First-principles data

Within DFT-PBEsol, hexagonal GaP (gallium phosphide) (P6$_3$mc, hexagonal) (using the GaAs cell parameters) is found to have a G$_{VRH}$ of 45.49 GPa, a Hill Young's modulus E$_H$ of 103.0 GPa, an elastic stiffness constant C$_{11}$ of 112.3 GPa, an elastic stiffness constant C$_{12}$ of 19.00 GPa and an elastic stiffness constant C$_{13}$ of 7.98 GPa. In the lab, unstrained GaP (F-43m) shows a Young's modulus of 140 GPa. In the lab, unstrained GaP (zincblende, F-43m) shows a shear modulus of 58 GPa (isotropic polycrystal average).

WMo3O12 (Pm) was studied in vdW-DF-C09 (remark: doubtful: it includes the strain energy of another functional's geometry), where its E$_f$ equals -2.13 eV per atom.